DFT (PBEsol) run on CuGaI4 (space group I-4, #82), pressure: 0.5 GPa finished: calculated min. direct gap = 1.633 eV
HSE03 run on Ta4W2Mo3 (space group P-3m1, #164) finished: calculated energy band gap = 0.0 eV